Simulation summary

compound & symmetry & theory & formation energy [eV/atom] \\
\hline
triclinic YB$_{3}$O$_{6}$ (yttrium metaborate) & P$\bar{1}$ & r2SCAN+rVV10 & -2.96 \\
monoclinic HfSc$_{2}$HgS$_{6}$ & C2/m & r2SCAN & -1.67 \\